{"compound": "amorphous In-Ga-Zn-O (In:Ga:Zn = 1:2:1)", "system": "O atom (of a hydroxyl; neighbours Ga at 1.85 Å (which has 4 O), In at 2.11 Å (6 O); H at 1.003 Å; 1.0 Å from the defect) at interstitial H (charge +1; as a hydroxyl; nearest metals Ga at 2.5 Å, Ga at 2.5 Å, In at 2.6 Å, Ga at 2.9 Å and Ga at 3.3 Å), 1 eV line broadening, absolute energy scale set by the measured peak of ZnO", "method": "r2SCAN with a full core hole", "remark": "such values missed their lab check; a learned potential made the glass", "O K-edge absorption onset at a cross section of 0.25 Mb [eV]": 533.55, "O K-edge XAS intensity-weighted average energy (IWAE, 528–548 eV) [eV]": 540.01, "oxygen K-edge absorption peak energy (1st of 3 peaks) [eV]": 534.8, "O K-edge absorption peak energy (2nd of 3 peaks) [eV]": 539.6, "position of the 3rd of 3 oxygen K-edge X-ray absorption peaks [eV]": 544.2}